When KTl2F7 (Cmmm) is calculated with PBEsol (remark: doubtful), the hole conductivity effective mass (directional harmonic mean) is 2.550 m₀.
When an ultrathin sheet of CdAt2 (R-3m) (4-layer) is calculated with rVV10, the hole conductivity effective mass (directional harmonic mean) is 0.537 m₀.